| compound | symmetry | system | method | remark | K0 [GPa] | experiment |
|---|---|---|---|---|---|---|
| TiRu7 | Fm-3m | - | PET-OMat-S (machine-learned potential) | - | 260 | - |
| NiPt2Cu4 | R3m | - | EAM (force field) | - | 152 | - |
| Co2AgSb4 | R-3m | - | HSE06 hybrid DFT | - | 96 | - |
| In4PAsSb2 | Amm2 | under 1 GPa | MACE-MPA-0 (machine-learned potential) | - | 51 | - |
| CoPd7 | Fm-3m | - | SevenNet-0 (machine-learned potential) | - | 168 | - |
| CsKReBr6 | F-43m | - | DFT (PBEsol) | not the ground state | 13 | - |
| Na2MgSnCl6 | R3 | - | PET-OMat-S (machine-learned potential) | - | 28 | - |
| BaTeSe2 | P4mm | - | PET-OMat-S (machine-learned potential) | - | 37 | - |
| SnNi3S4 | P-43m | - | DFT (PBEsol) | - | 61 | - |
| Co7Ni | Fm-3m | - | r2SCAN meta-GGA | - | 214 | - |
| zinc-blende CuCl | F-43m | - | PET-MAD-S 1.6 (machine-learned potential) | - | 61 | bulk modulus 39.3 GPa (sphalerite) |
| SrBi4O6Br2 | I4/mmm | - | rVV10 | - | 47 | - |